Task: estimate the HSE06 result for lithium thorium silver phosphide (LiThAgP₂) (space group No. 156).
Answer: calculated Eg (direct) 1.83 eV

Q: What does r2SCAN+U give for LiVO₂F₂ (space group No. 11)?
A: The calculated Eg (direct) is 2.94 eV.

Task: estimate the HSE06 result for lithium iron nitride (Li₅FeN₃) (space group No. 9).
Answer: calculated Eg (direct) 1.12 eV

Q: What does r²SCAN give for lead gadolinium selenide (PbGd₂Se₄) (space group No. 122)?
A: The calculated Eg (direct) is 1.96 eV.